Calculated properties

* Au(110) grown on Fe(110): r²SCAN+rVV10 work of separation 3.55 J/m², shortest distance across 2.58 Å, contact potential 0.0263 eV
* Pt(110) grown on Y2BiO2(103), lattice match 4: r²SCAN+rVV10 work of separation 2.53 J/m², shortest distance across 2.15 Å, contact potential 1.80 eV
* BeS(110) grown on Si2N2O(110): r²SCAN+rVV10 work of separation 1.58 J/m², shortest distance across 1.61 Å, interface dipole -0.374 eV
* NaHF2(01-12) grown on Sc2O3(100), lattice match 2: r²SCAN+rVV10 work of separation 1.26 J/m², shortest distance across 0.982 Å, interface dipole 0.237 eV
* SrCl2(111) grown on WS2(0001): r²SCAN+rVV10 work of separation 0.195 J/m², shortest distance across 3.35 Å, interface dipole -0.0239 eV
* cubic ZnS(110) grown on BeS(110): r²SCAN+rVV10 work of separation 0.168 J/m², shortest distance across 2.23 Å, interface dipole -0.304 eV
* Fm-3m MgO(100) on P-3m1 La2O2Se(01-11), fit 2: r²SCAN+rVV10 work of separation 0.558 J/m², shortest distance across 2.11 Å, interface dipole -0.0884 eV
* Ag3Sn(100) grown on SrO(100): r²SCAN+rVV10 (remark: this method failed a lab check: work of separation) work of separation 0.701 J/m²
* SnO(001) grown on Ba3SiO5(110): r²SCAN+rVV10 work of separation 0.541 J/m², shortest distance across 2.05 Å, interface dipole 2.00 eV
* Ca2Si(001) grown on SrSi6N8(010): r²SCAN+rVV10 work of separation 1.89 J/m², shortest distance across 2.22 Å, interface dipole -1.73 eV
* LaFeO3(100) grown on YScO3(100): r²SCAN+rVV10 work of separation 2.88 J/m², shortest distance across 2.03 Å, interface dipole 0.217 eV
* Ag2F(10-10) grown on SnO2(110), lattice match 2: r²SCAN+rVV10 (remark: this method failed a lab check: work of separation) work of separation 1.33 J/m²